Simulation summary

Na-Y co-doped wurtzite ZnO with 16.7% Na and 16.7% Y on the cation sites, stress-free, Zn32Na8Y8O48 SQS supercell, one configuration, monodomain / DFT (PBEsol) (remark: the same calculation in r2SCAN+rVV10 missed its lab check; uncertain, as one strain is very soft) / d31 piezoelectric coefficient: -11.8 pm/V / d15 piezoelectric coefficient: -9.9 pm/V